DFT results

MnPt₆Zn₅ in #71 by DFT (r2SCAN) (remark: not the ground state) → average DOS within approximately ±0.4 eV of the Fermi level 0.230 states/eV per atom, spin polarization around the Fermi energy -2.35 %, G_Hill 71.80 GPa, VRH Young's modulus 191.7 GPa, maximum local spin moment 4.146 μ_B, Poisson's ratio (Hill) 0.335
Al₂AsGa₄N₃P₂ in #146, +2.4% biaxial strain parallel to (0001) by MACE-MPA-0 (machine-learned potential) → strain-induced change in total energy 8.312 meV atom⁻¹, mean biaxial stress (tension positive) 3.464 GPa